DFT results

With PBE0-D3(BJ), we obtain for gaseous PtI (remark: spin-orbit coupling is treated only roughly) a d_Pt-I (central atom-ligand bond) of 2.414 Å, an IAO charge on the central Pt of 0.10 e and a q(Pt) of the central atom from Bader analysis of 0.01 e.
Calculations on a Zn atom (neighbours O at 1.94, 1.97, 1.99 and 2.16 Å; H at 1.77 Å; nearest metal Zn at 2.69 Å; 1.77 Å from the defect) at interstitial H (charge 0; as H on metal; nearest metals Zn at 1.8 Å, Zn at 1.8 Å, Zn at 2.6 Å, Zn at 2.7 Å and Zn at 3.1 Å) in gallium zinc oxide (amorphous, 1 Ga per 5 Zn) with r2SCAN (remark: a learned potential made the glass; the structure isn't a minimum in HSE06; the isotropic part lacks core polarization; this form is never the stable one in HSE06) yield an isotropic part of the ⁶⁷Zn hyperfine interaction of -51.8 MHz, a ⁶⁷Zn hyperfine principal value (smallest in magnitude) of -36.1 MHz, a ⁶⁷Zn hyperfine coupling Ayy (intermediate-magnitude principal value) of -55.4 MHz and a ⁶⁷Zn HFC tensor principal value of greatest magnitude of -63.7 MHz.
With LC-ωPBE-D3(BJ)/SMD//B3LYP-D4 with no outer waters, we obtain for the aqueous conversion of [Ga(NH3)4(H2O)2]³⁺ (octahedral, singlet) to [Ga(NH3)4(H2O)]³⁺ (trigonal bipyramidal, singlet) (balanced by liquid water) (remark: not checked against measurements) a standard Gibbs energy change (ΔG°, 25 °C) of 6.6 kJ/mol.
Calculations on the reaction O-H* + HfCl4 → O-HfCl3* + HCl at a full inhibitor layer of butanethiol (bound by BuSH + OH* → C4H9S* + H2O; 3.0 per nm²), less one molecule per cell, on hydroxylated m-ZrO2(-111) surface (4.5 bridging OH/nm²) (1.33 nm² cell) with HSE06-D3(BJ)//r2SCAN+rVV10 (remark: not checked against measurements; from a constrained structure, not a true saddle; the products lie above the transition state) yield a transition-state energy referenced to the reactants at infinite separation of -2.44 eV and an increase in TS energy caused by the inhibitor, relative to the uninhibited surface, each at its best site of 0.37 eV.
With DD-r2SCAN, we obtain for interstitial Ti in monoclinic HfO2 [P21/c] (net spin 0 μB at charge +2 and 1 μB at charge +1) (remark: the spin is unsure; a lower electronic state was found) a mass-weighted atomic displacement between the relaxed +2 and +1 charge states of 1.87 amu^½ Å and a largest shift in atomic position between the relaxed +2 and +1 charge states of 0.14 Å.
With r2SCAN + Landauer transport, we obtain for B at an interstitial site of the Σ5(210)[001] STGB in Al3Sc (L12 structure) (0.89 solute atoms per nm²) (remark: this method missed its lab check on pure metals' clean boundaries; may not be converged) a segregation-induced change in GB specific resistance of 0.21 fΩ m², a resistance–area product (RA) of 1.75 fΩ m², a mean electron reflectivity of 50.1 % and a Landauer conductance per unit area of 0.2872 ×10¹⁵ S/m².
With ωB97M-V without VV10//ωB97X-D3(BJ), we obtain for gaseous Y(OH) (name: hydroxoyttrium) (remark: not checked against measurements) a mean static electronic polarizability ⟨α⟩ of 19.7 Å^3.
Calculations on one Xe atom in amorphous SiO2 with one OH group to six Si (modelled as Si36O75H6) (at one cell's bottleneck, in a ring of 10 Si and 10 O atoms, centred 2.01 Å from the nearest atom of the undisturbed glass, closest contact Xe to O 2.88 Å) with rev-vdW-DF2 on r2SCAN+rVV10 geometries (remark: not checked against measurements; the glass is a bond-switching model) yield an activation energy for permeation, from the gas phase to the top of the easiest path through the glass of 1.85 eV and a percolation barrier for diffusion through the glass, measured from the deepest site of 2.22 eV.
Calculations on monoclinic (P21/c) HfO2 with Al on 6.25% of the cation sites, compensating vacancies on 1.56% of the O sites and uncompensated vacancies on 1.56% of the O sites (stress-free, one quasi-random Hf30Al2O62 cell) with HSE06 (remark: not checked against measurements) yield a calculated Eg (counting any defect levels) of 3.0 eV.
Calculations on incoming O atom adsorbed on Mo(110) with 6.8 O per nm² already on the surface (1.75 nm² cell) with RPBE//rev-vdW-DF2 (remark: the same calculation in rev-vdW-DF2 missed its lab check on clean surfaces; the clean surface's cell may differ in width) yield a change in adsorption energy relative to the clean surface (positive = weaker binding) of 0.43 eV.
Calculations on the elementary step Al(CH3)2* + TiBr4* → Al(CH3)2Br* + TiBr3* on the Al-terminated (110) surface of γ-TiAl with r2SCAN+rVV10//rev-vdW-DF2 (remark: this method puts whole depositions too far uphill; the energy of spin polarization is rev-vdW-DF2's; the slab's lower magnetic state isn't used) yield a ΔrE for separately adsorbed species of -0.07 eV.
Calculations on the initial uptake of tricarbonyl(2,3-dimethylbutadiene)ruthenium after the inhibitor 3-hexyne (100 Pa; a layer with a one-molecule gap in each cell wherever it stays) on bare Cu(111) surface versus a methylated amorphous SiO2 surface used to model SiOCH, with 2.8 Si-CH3 and 1.4 OH per nm² (precursor at 10 Pa) with transition-state theory on r2SCAN+rVV10 (no better than guessing on published processes) (remark: this method missed its lab check on sticking probabilities; first steps on ideal surfaces, not a film's selectivity; one patch of a glass that a learned potential made; the limits are for a further step that takes 1 s or no time; the slab may have a lower form; this approach missed its lab check on selectivity; uptake on Cu(111) is rough; uptake on SiOCH may be too low) yield a lower limit of log10 of the uptake-rate ratio Cu(111)/SiOCH at 250 °C of 0.5, a lower limit of log10 of the uptake-rate ratio Cu(111)/SiOCH at 350 °C of -0.6, an upper end of the range of log10(rate on Cu(111) / rate on SiOCH) for uptake at 250 °C of 5.0 and an upper end of the range of log10(rate on Cu(111) / rate on SiOCH) for uptake at 350 °C of 5.5.
With r2SCAN+rVV10//rev-vdW-DF2, we obtain for CH3N(CH3)CHCH2 adsorbed on Ni/Si-terminated NiSi(010) (axes b < a < c) (remark: the same calculation in rev-vdW-DF2 missed its lab check) a chemisorption or physisorption energy (negative if bound) of -2.47 eV and a formation energy relative to CH4(g), NH3(g) and H2(g) of 2.51 eV.
With HSE06, we obtain for the Fe_Ga-V_N associate in gallium nitride (charge +1, spin 5/2, about Cs symmetry, nucleus: Ga with 4 N at 1.94 to 1.96 Å, 3.19 Å from the atom with the most spin, mean of 2 alike) (remark: the isotropic part lacks core polarization) a Fermi contact term for ⁶⁹Ga of 7.63 MHz and a Ga-69 dipolar hyperfine constant A_dip (A∥ = A_iso + 2A_dip) of 1.22 MHz.
With ωB97X-D3(BJ), we obtain for the product complex of the gas-phase reaction Ru(C2H5)Cp(CO)2 + SiH(OSiH3)3 → RuHCp(CO)2 + Si(OSiH3)3(CH2CH3) (singlet; second reactant: a molecular model of a hydride; surface modeled: silica) a Ru–C separation for the bond that undergoes scission in the reaction of 4.20 Å, a MBO(Ru–C) for the bond broken during the reaction of 0.00, a Si–H separation for the bond that undergoes scission in the reaction of 3.00 Å, a MBO(Si–H) for the bond broken during the reaction of 0.00, a ruthenium–hydrogen distance for the bond that the reaction forms of 1.58 Å and a Ru–H Mayer BO (bond made in the reaction) of 0.81.
With scalar-relativistic r2SCAN, we obtain for a neutral Mg atom interacting with a neutral Sn atom in vacuum (lowest electronic state found) a HOMO eigenvalue at an interatomic distance of 1.8 Å of -4.92 eV, a HOMO eigenvalue at an interatomic distance of 2 Å of -5.03 eV, a HOMO eigenvalue at an interatomic distance of 2.2 Å of -4.75 eV and a HOMO eigenvalue at an interatomic distance of 2.4 Å of -4.53 eV.
With rev-vdW-DF2//r2SCAN+rVV10, we obtain for the reaction O(surface) + 2 HF(g) → 2 F(surface) + H2O(g) on fluorinated α-Al2O3(0001) with a bridging F coverage of 15.3 per nm², in which 2.2 O per nm² have been replaced by 2 F each (1.37 nm² cell) (remark: not checked against measurements; a rebuilt layer, which a real surface needn't reach) an avg. reaction energy, zero to current coverage of -0.55 eV and an incremental reaction energy, averaged from 1.5 per nm² up to this coverage of -1.40 eV.
Calculations on BF3 adsorbate on hydroxylated hexagonal wurtzite ZnO(10-10) with surface densities of 3.0 nm⁻² terminal OH, 3.0 nm⁻² bridging OH and 3.0 nm⁻² H2O (coverage 0.75 per nm², intact) with rev-vdW-DF2//r2SCAN+rVV10 (remark: not checked against measurements) yield an E_slab+ads − E_slab − E_ads,free of -1.34 eV.
Calculations on an O atom (neighbours Ga at 1.87 Å (which has 4 O), In at 2.13 Å (4 O), In at 2.16 Å (5 O); 2.76 Å from the defect) at an O vacancy (charge 0; the missing O was bonded to 1 In, 1 Ga and 2 Zn; nearest metals Ga at 1.7 Å, Zn at 1.9 Å, Zn at 2.0 Å, In at 2.9 Å and Ga at 3.2 Å) in amorphous 4:2:3 indium-gallium-zinc oxide (1 eV broadening, energy scale calibrated to ZnO's measured peak) with LAK with a full core hole on r2SCAN geometries (remark: such values missed their lab check; a learned potential made the glass) yield an O K-edge XANES onset energy at σ = 0.25 Mb of 531.17 eV, an absorption-weighted mean photon energy ⟨E⟩ at the O K edge from 528 to 548 eV of 538.56 eV, a 1st peak energy in O K-XANES (of 3 peaks) of 533.4 eV, an O K-edge XAS peak position (peak 2 of 3) of 536.6 eV and an energy position of peak 3 of 3 in the O K-edge absorption spectrum of 539.4 eV.
Calculations on (1-ethyl-1,4-cyclohexadiene)(ethylbenzene)ruthenium adsorbed on amorphous TiO2 with 4.1 OH/nm² (1.46 nm² cell) with transition-state theory on optB88-vdW//r2SCAN+rVV10 (remark: not checked against measurements; crowded by its periodic images; one patch of a glass that a learned potential made) yield an Arrhenius activation energy for molecular desorption (250 °C) of 1.50 eV, a log10 k_des (k_des in s⁻¹) for desorption of the intact molecule at 150 °C of 0.4, a log10 k_des (k_des in s⁻¹) for desorption of the intact molecule at 250 °C of 3.8, a log10 k_des (k_des in s⁻¹) for desorption of the intact molecule at 350 °C of 6.2 and a log10 k_des (k_des in s⁻¹) for desorption of the intact molecule at 450 °C of 7.8.
With HSE06 + Boltzmann transport with a constant mean free path, we obtain for B33 HfNi (r2SCAN structure, axes a < c < b) (remark: not checked against measurements) a transverse Lorentz-force magnetoresistance Δρ/ρ (mean over three axes, B × MFP = 100 T nm) of 0.93 %, a transverse Lorentz-force magnetoresistance Δρ/ρ (mean over three axes, B × MFP = 1000 T nm) of 33 %, a longitudinal Lorentz-force magnetoresistance Δρ/ρ0 (three-axis mean, B × mean free path = 100 T nm) of 0.50 % and a longitudinal Lorentz-force magnetoresistance Δρ/ρ0 (three-axis mean, B × mean free path = 1000 T nm) of 16 %.
Calculations on a Zn atom (bonded to 4 O; 3.58 Å from the defect) at interstitial H (charge -1; as a hydroxyl; nearest metals Ga at 2.3 Å, In at 2.7 Å, In at 2.7 Å, Zn at 3.1 Å and In at 3.2 Å) in amorphous 3:1:2 indium-gallium-zinc oxide with r2SCAN (remark: such values missed their lab check; a learned potential made the glass; metals trap two of the electrons, and in HSE06 such forms are almost never as stable as charge +1; includes a lasting rearrangement of the glass) yield a QCC C_Q for Zn-67 of -29.9 MHz and a η (EFG) of 0.34.
With HISS, we obtain for interstitial H near the interface of nitrided SiO2 on 4H-SiC(11-20) (1.5 Å into the 4H-SiC from interface 2, bonded to 1 N at charge +1, bonded to 2 Si at charge -1) (remark: one site in one model; its depth differs with its charge; the same calculation in HSE06 missed its lab check) a spacing of the (q/q−1) and (q+1/q) charge transition levels, U_eff = ε(q/q−1) − ε(q+1/q), at q = 0 of 0.19 eV.
Calculations on the etch step (*O)SiF3 + HBr(g) → *OH + SiBrF3(g) (HBr breaking the last Si-O back bond; once the site has reacted with 1 HF) on α-quartz SiO2(0001) with 9.7 geminal silanols per nm² (1.44 nm² cell) with transition-state theory on rev-vdW-DF2//r2SCAN+rVV10 (remark: r2SCAN+rVV10 missed its lab check on barriers) yield a log10 reaction rate (s⁻¹ per free site, from gas, 1 Torr, 25 °C) of -21.2, a log10 reaction rate (s⁻¹ per free site, from gas, 1 Torr, 250 °C) of -11.2, a log10 reaction rate (s⁻¹ per free site, from gas, 1 Torr, 600 °C) of -5.9, a log10(k/s⁻¹) for barrier crossing from the adsorbed state at 25 °C of -14.3 and a log10(k/s⁻¹) for barrier crossing from the adsorbed state at 250 °C of -3.0.
Calculations on an O atom (neighbours In at 2.06 Å (which has 4 O), In at 2.09 Å (6 O), Ga at 2.18 Å (5 O), In at 2.22 Å (5 O)) in amorphous In-Ga oxide (In:Ga = 3:1) (defect-free, quenched sample 2, 1 eV broadening, energy scale calibrated to ZnO's measured peak) with r2SCAN with half a core hole (remark: such values missed their lab check; a learned potential made the glass) yield an O K-edge XANES onset energy at σ = 0.25 Mb of 531.46 eV, an absorption-weighted mean photon energy ⟨E⟩ at the O K edge from 528 to 548 eV of 538.49 eV, a 1st peak energy in O K-XANES (of 3 peaks) of 534.0 eV, an O K-edge XAS peak position (peak 2 of 3) of 537.5 eV and an energy position of peak 3 of 3 in the O K-edge absorption spectrum of 541.1 eV.
With rev-vdW-DF2, we obtain for Al(N(CH3)2)2 + CoCl2 → Al(N(CH3)2)2Cl + CoCl (all species adsorbed, CoAl(110), Al/Co termination) (remark: this method missed its lab check; a lower minimum lies just before the saddle) an Ea relative to separately adsorbed reactants of 0.50 eV.
With RPBE + transition-state theory with a kT/h prefactor, we obtain for Si dangling bond with two Si and one O back bonds near the Si(001)/Al2O3 interface (0.6 Å into the Si from interface 1, the upper (001) face of Si against Al2O3, total charge 0, reaction: Si-H + HF → Si-F + H2) (remark: one path at one site in one model; not checked against measurements) a log10 of the ZPE-corrected forward rate constant in s⁻¹ at 125 °C of -3.7, a log10 of the ZPE-corrected forward rate constant in s⁻¹ at 400 °C of 3.3, a log10 of the backward rate constant in s⁻¹, including ZPE correction, at 125 °C of -2.6 and a log10 of the backward rate constant in s⁻¹, including ZPE correction, at 400 °C of 4.0.
With LAK on r2SCAN geometries, we obtain for a Zn atom (neighbours O at 1.88, 1.92, 1.98 and 2.18 Å; nearest metal In at 3.00 Å; 1.92 Å from the defect) at an O vacancy (charge +1; the missing O was bonded to 1 In and 3 Zn; nearest metals Zn at 1.9 Å, Zn at 2.0 Å, In at 2.2 Å, Zn at 2.4 Å and Ga at 3.4 Å) in amorphous InGaZnO4 (remark: not checked against measurements; a learned potential made the glass; it may ionize in a larger cell; the isotropic part lacks core polarization; this form is never the stable one in HSE06) an isotropic part of the ⁶⁷Zn hyperfine interaction of 29.7 MHz, a ⁶⁷Zn hyperfine principal value (smallest in magnitude) of 27.9 MHz, a ⁶⁷Zn hyperfine coupling Ayy (intermediate-magnitude principal value) of 28.1 MHz and a ⁶⁷Zn HFC tensor principal value of greatest magnitude of 33.0 MHz.
With r2SCAN, we obtain for rock salt ZnO with Na on 16.7% of the cation sites and Al on 16.7% of the cation sites (stress-free, one quasi-random Zn32Na8Al8O48 cell) (remark: not checked against measurements) a unit-cell dimension a of 4.260 Å.
With LC-ωPBE-D3(BJ)/SMD//B3LYP-D4, we obtain for the aqueous cleavage of the Si-Si bond of SiHF-Si on an edge of a ten-atom cage cut from silicon and capped with H, as on a (100) face (a cluster model of silicon) by HF2⁻ (3 further explicit waters, etchant at 1 mol/L, associative path) (remark: this method missed its lab check; no saddle was found, so a constrained structure stands in for it) a relative Gibbs energy of TS1 (Si-F formation, 25 °C, separated reactants taken as zero) of 40.7 kJ/mol.
With r2SCAN+rVV10, we obtain for the reaction RuO4 → RuO3* + O* at a full inhibitor layer of butanoic acid (bound by nPrCOOH → C4H7O2* + ½ H2; 6.1 per nm²), less one molecule per cell, on bare Cu(111) (1.48 nm² cell) (remark: the inhibitors move aside, over an unknown barrier) a transition-state Bader charge of the reacting Cu atom of 0.21 e, a transition-state Bader charge of the reacting Ru atom of 1.55 e and a transition-state Bader charge of the reacting O atom of -1.02 e.
With PBEsol + Boltzmann transport with a constant mean free path, we obtain for Ba4Bi3 [I-43d, #220] (r2SCAN structure) (remark: the same calculation in r2SCAN missed its lab check; without dispersion, so weakly bound layers or chains may lie too far apart) an initial slope dρ_H/dB of the ordinary Hall resistivity at 295 K (negative if electron-like) of 14.5 ×10⁻¹⁰ m³/C.